DFT results

a-In-Si-O (In:Si = 14:1) containing an H_i defect, mean of the values at the individual sites
functional: HISS
remark: a learned potential made the glass; not checked against measurements; leaves out levels buried in the valence band, so may be too shallow; some of its traps are shallow in r2SCAN, and may ionise in a larger cell
filled Kohn–Sham defect state relative to the conduction-band bottom, charge -1, hydroxyl neighbouring two trapped electrons: -1.02 eV